First-principles data

According to r²SCAN+rVV10, a single Ru adatom at an A step (with a square microfacet), with Cu in every third site of its edge, of Ru(0001) (remark: the slab's magnetism may be an artefact; the added element's arrangement is assumed) has an energy at the step's foot relative to the terrace of -1.076 eV.